Computed values

Within r²SCAN+rVV10, the reaction Si-N + H2S → Si-SH + H-N of one molecule with one Si-N bond in amorphous Si3N4 network (one typical bond, r = 1.65 Å, θ(Si–N–Si) = 129°, nearest neighbors of attacked Si: 4 N, of leaving N: 2 Si) (remark: this method missed its lab check on reaction energies; a learned potential made the glass; other bonds change too; the attacked bond doesn't fully break) is found to have a ΔE_rxn (vs. free molecule + empty glass, negative = favourable) of 2.38 eV. the surface reaction CCHCHCO_ads → CCCHCO_ads + H_ads on single-crystal W(110) was studied in RPBE//rev-vdW-DF2 (remark: not checked against measurements), where its energy change of the surface reaction, each species adsorbed on its own equals -0.01 eV.